Nd2PtCu (Amm2, orthorhombic) was studied in PET-OMat-S (machine-learned potential), where its arithmetic mean of the Voigt and Reuss shear moduli equals 21.06 GPa, its VRH Young's modulus equals 57.58 GPa, its VRH Poisson's ratio equals 0.367, its polycrystalline P-wave velocity equals 3.269 km s⁻¹, its shear sound speed (polycrystalline) equals 1.498 km s⁻¹ and its θ_D from elastic constants equals 173.8 K. Cs2AgAuTe2 (P-6m2) was studied in DFT (PBEsol), where its arithmetic mean of the Voigt and Reuss shear moduli equals 15.06 GPa, its VRH Young's modulus equals 38.56 GPa, its single-crystal elastic constant C11 equals 70.37 GPa, its single-crystal elastic constant C12 equals 36.71 GPa, its single-crystal elastic constant C13 equals 11.25 GPa and its single-crystal elastic constant C33 equals 33.63 GPa. NbTi2 (Fd-3m, cubic) was studied in SevenNet-l3i5 (machine-learned potential), where its arithmetic mean of the Voigt and Reuss shear moduli equals 15.82 GPa, its VRH Young's modulus equals 45.04 GPa, its single-crystal elastic constant C11 equals 115.5 GPa, its single-crystal elastic constant C12 equals 90.35 GPa, its single-crystal elastic constant C44 equals 18.42 GPa and its VRH Poisson's ratio equals 0.424. Within PET-OMat-S (machine-learned potential), BaGa4Al3 (P4/mmm, tetragonal) is found to have an arithmetic mean of the Voigt and Reuss shear moduli of 24.60 GPa, a VRH Young's modulus of 63.63 GPa, a single-crystal elastic constant C11 of 74.21 GPa, a single-crystal elastic constant C12 of 46.65 GPa, a single-crystal elastic constant C13 of 30.00 GPa and a single-crystal elastic constant C33 of 101.0 GPa. Within PET-OMat-S (machine-learned potential), Zr3TaN4 (Pmm2, orthorhombic) is found to have an arithmetic mean of the Voigt and Reuss shear moduli of 134.4 GPa, a VRH Young's modulus of 342.3 GPa, a VRH Poisson's ratio of 0.274, a polycrystalline P-wave velocity of 6.909 km s⁻¹, a shear sound speed (polycrystalline) of 3.857 km s⁻¹ and a θ_D from elastic constants of 562.6 K. Sb4Te4SeS (P2/m, monoclinic) was studied in rVV10, where its arithmetic mean of the Voigt and Reuss shear moduli equals 20.51 GPa, its VRH Young's modulus equals 51.58 GPa and its VRH Poisson's ratio equals 0.257. InGa3Al2Sb6 (Pmm2, orthorhombic) was studied in DFT (PBEsol), where its arithmetic mean of the Voigt and Reuss shear moduli equals 28.29 GPa, its VRH Young's modulus equals 71.58 GPa, its VRH Poisson's ratio equals 0.265, its empirical Vickers hardness estimate equals 4.272 GPa and its polycrystalline P-wave velocity equals 4.140 km s⁻¹. Within PET-OMat-S (machine-learned potential), Y3Pd2Ga (P4/mmm) is found to have an arithmetic mean of the Voigt and Reuss shear moduli of 33.06 GPa, a VRH Young's modulus of 86.89 GPa, a single-crystal elastic constant C11 of 118.6 GPa, a single-crystal elastic constant C12 of 57.11 GPa, a single-crystal elastic constant C13 of 58.27 GPa and a single-crystal elastic constant C33 of 116.2 GPa. Within PET-OMat-S (machine-learned potential), Cd4SSe2Te (I-42m, tetragonal) is found to have an arithmetic mean of the Voigt and Reuss shear moduli of 14.91 GPa, a VRH Young's modulus of 40.20 GPa, a single-crystal elastic constant C11 of 55.80 GPa, a single-crystal elastic constant C12 of 38.50 GPa, a single-crystal elastic constant C13 of 38.41 GPa and a single-crystal elastic constant C33 of 55.19 GPa. Ba2TiPbO6 (Fm-3m) was studied in DFT (PBEsol), where its arithmetic mean of the Voigt and Reuss shear moduli equals 85.33 GPa, its VRH Young's modulus equals 214.7 GPa, its single-crystal elastic constant C11 equals 267.9 GPa, its single-crystal elastic constant C12 equals 87.68 GPa and its single-crystal elastic constant C44 equals 82.27 GPa. Within DFT (PBEsol), AgHg2GaSe4 (I-42m, tetragonal) is found to have an arithmetic mean of the Voigt and Reuss shear moduli of 16.23 GPa, a VRH Young's modulus of 44.37 GPa, a single-crystal elastic constant C11 of 69.38 GPa, a single-crystal elastic constant C12 of 49.70 GPa, a single-crystal elastic constant C13 of 49.16 GPa and a single-crystal elastic constant C33 of 65.86 GPa. Within PET-OMAD-S (machine-learned potential), AuPbAs (P3m1, trigonal) is found to have an arithmetic mean of the Voigt and Reuss shear moduli of 10.21 GPa, a VRH Young's modulus of 28.76 GPa, a single-crystal elastic constant C11 of 85.95 GPa, a single-crystal elastic constant C12 of 67.53 GPa, a single-crystal elastic constant C13 of 39.70 GPa and a single-crystal elastic constant C33 of 49.23 GPa. Within PET-OMat-S (machine-learned potential), Al4B2As3Sb3 (P3m1, trigonal) is found to have an arithmetic mean of the Voigt and Reuss shear moduli of 27.18 GPa, a VRH Young's modulus of 71.01 GPa, a single-crystal elastic constant C11 of 85.69 GPa, a single-crystal elastic constant C12 of 40.90 GPa, a single-crystal elastic constant C13 of 41.90 GPa and a single-crystal elastic constant C33 of 142.5 GPa. Ga2O3 (R3m, rhombohedral) was studied in DFT (r2SCAN), where its arithmetic mean of the Voigt and Reuss shear moduli equals 83.51 GPa, its VRH Young's modulus equals 221.5 GPa, its energy difference ΔE with respect to the C2/m phase equals 82.54 meV per atom, its VRH Poisson's ratio equals 0.326 and its polycrystalline P-wave velocity equals 7.308 km s⁻¹. Experimentally, Ga2O3 (β, C2/m) has a shear modulus of 88 GPa (single crystal), a Young's modulus of 261 GPa (single crystal, thin suspended crystal, nanomechanical resonator) and a Poisson's ratio of 0.295 (Voigt average from measured single-crystal stiffnesses). Within MACE-MPA-0 (machine-learned potential), Ta3In (Pm-3n) is found to have an arithmetic mean of the Voigt and Reuss shear moduli of 33.75 GPa, a VRH Young's modulus of 92.55 GPa, a single-crystal elastic constant C11 of 195.4 GPa, a single-crystal elastic constant C12 of 81.60 GPa, a single-crystal elastic constant C44 of 23.45 GPa and a VRH Poisson's ratio of 0.371. KSeBiS (Cm, monoclinic) was studied in MACE-MPA-0 (machine-learned potential) (remark: doubtful: the cell is unstable against strain in DFT), where its arithmetic mean of the Voigt and Reuss shear moduli equals 5.12 GPa, its VRH Young's modulus equals 13.35 GPa, its VRH Poisson's ratio equals 0.302, its polycrystalline P-wave velocity equals 2.066 km s⁻¹, its shear sound speed (polycrystalline) equals 1.099 km s⁻¹ and its θ_D from elastic constants equals 111.6 K. La3YSb2Se2 (Pm, monoclinic) was studied in PET-OMat-S (machine-learned potential), where its arithmetic mean of the Voigt and Reuss shear moduli equals 30.32 GPa, its VRH Young's modulus equals 78.01 GPa, its highest Γ-point phonon frequency of the simulation cell equals 163.1 cm-1, its alloy formation enthalpy from the R-3m parent compounds La2SbSe and Y2SbSe equals 6.821 meV per atom, its VRH Poisson's ratio equals 0.286 and its polycrystalline P-wave velocity equals 4.049 km s⁻¹. VNIBr3 (P-1, triclinic) was studied in rVV10, where its arithmetic mean of the Voigt and Reuss shear moduli equals 5.15 GPa, its VRH Young's modulus equals 13.99 GPa and its VRH Poisson's ratio equals 0.358. AuGaO2 (R-3m) was studied in MACE-MPA-0 (machine-learned potential), where its arithmetic mean of the Voigt and Reuss shear moduli equals 48.45 GPa, its VRH Young's modulus equals 129.5 GPa, its single-crystal elastic constant C11 equals 181.5 GPa, its single-crystal elastic constant C12 equals 80.76 GPa, its single-crystal elastic constant C13 equals 90.44 GPa and its single-crystal elastic constant C33 equals 359.9 GPa. Ag3In2 (P-3m1, trigonal) was studied in MACE-MPA-0 (machine-learned potential), where its arithmetic mean of the Voigt and Reuss shear moduli equals 13.00 GPa, its VRH Young's modulus equals 36.26 GPa, its single-crystal elastic constant C11 equals 76.98 GPa, its single-crystal elastic constant C12 equals 53.01 GPa, its single-crystal elastic constant C13 equals 36.42 GPa and its single-crystal elastic constant C33 equals 110.2 GPa. Within DFT (PBEsol), In4PAsSb2 (I-42m, tetragonal) is found to have an arithmetic mean of the Voigt and Reuss shear moduli of 23.65 GPa, a VRH Young's modulus of 61.35 GPa, a single-crystal elastic constant C11 of 71.62 GPa, a single-crystal elastic constant C12 of 39.83 GPa, a single-crystal elastic constant C13 of 39.68 GPa and a single-crystal elastic constant C33 of 71.95 GPa. Within PET-MAD-S 1.6 (machine-learned potential), Bi3Sb2S (P-3m1) is found to have an arithmetic mean of the Voigt and Reuss shear moduli of 24.75 GPa, a VRH Young's modulus of 65.50 GPa, a single-crystal elastic constant C11 of 98.39 GPa, a single-crystal elastic constant C12 of 41.61 GPa, a single-crystal elastic constant C13 of 50.24 GPa and a single-crystal elastic constant C33 of 77.21 GPa. KZn2BO3Br2 (R32, rhombohedral) was studied in SevenNet-0 (machine-learned potential), where its arithmetic mean of the Voigt and Reuss shear moduli equals 11.39 GPa, its VRH Young's modulus equals 29.93 GPa, its single-crystal elastic constant C11 equals 74.09 GPa, its single-crystal elastic constant C12 equals 32.06 GPa, its single-crystal elastic constant C13 equals 14.47 GPa and its single-crystal elastic constant C33 equals 22.48 GPa. MgZnHg4S5Se (Cm) was studied in DFT (PBEsol), where its arithmetic mean of the Voigt and Reuss shear moduli equals 17.44 GPa, its VRH Young's modulus equals 47.67 GPa, its highest Γ-point phonon frequency of the simulation cell equals 345.1 cm-1, its alloy formation enthalpy from the Cm parent compounds MgZn5S5Se and MgHg5S5Se equals 3.585 meV per atom, its VRH Poisson's ratio equals 0.367 and its polycrystalline P-wave velocity equals 3.582 km s⁻¹.